Computed values

Crystal	Space group	Theory	V/N [Å³ per atom]
LiAgO2	Pnma	r²SCAN+rVV10	11.2